| Crystal | System | Functional | Remark | Initial-state Ga 1s binding-energy shift (relative to its element's mean in the defect-free film) [eV] | Initial-state Ga 1s binding-energy shift (relative to the same atom without the defect) [eV] |
|---|---|---|---|---|---|
| amorphous InGaZnO4 (a-InGaZnO4) | Ga atom (bonded to 4 O; 3.50 Å from the defect) at an O vacancy (charge 0; the missing O was bonded to 3 In and 1 Ga; nearest metals In at 1.5 Å, In at 2.1 Å, Ga at 2.5 Å, In at 2.8 Å and Ga at 3.5 Å) | r2SCAN meta-GGA | not checked against measurements; a learned potential made the glass; with the core hole its sign may differ | 0.42 | 0.09 |